Computed values

[GGA-PBEsol] CsLi2Sb(100) surface (Pmmn), 9.5 Å thick: ionization potential = 3.39 eV
[r²SCAN] Li2SrGeS4(100) surface (I-42m), 13.0 Å thick: ionization potential = 6.72 eV
[HSE] Ga2PAs, (010) thin film, approximately 14 Å in thickness, {11-20}-oriented in the parent hexagonal frame, antimony in place of the outermost arsenic: ionization potential = 5.16 eV
[HSE12s] Mg2NF (I41/amd), (001) surface, 10.0 Å film: ionization potential = 4.71 eV
[GGA-PBEsol] BaCa2Br6(11-20) surface (P-31m), 11.0 Å thick: ionization potential = 6.99 eV
[GGA-PBEsol] Rb4GaI5 (I4), (100) surface, 5.6 Å film: ionization potential = 5.01 eV
[HSE] Na2CdSnS4(100) surface (I-4), 9.7 Å thick: ionization potential = 6.36 eV
[sX-LDA] AgZnInSe3 (Cm), (010) surface, 8.3 Å film: ionization potential = 6.37 eV
[MS1] Fr2PdH6 (Fm-3m), (110) surface, 9.6 Å film: ionization potential = 5.23 eV
[HSE] InGaN2, (100) thin film, approximately 8 Å in thickness, {11-20}-oriented in the parent hexagonal frame, aluminum in place of the outermost indium: ionization potential = 6.20 eV
[GGA-PBEsol] Rb2CaZn2S4(010) surface (C2/m), 5.9 Å thick: ionization potential = 3.60 eV
[HSE] PbHfO3(010) surface (P21/m), 6.9 Å thick: ionization potential = 6.18 eV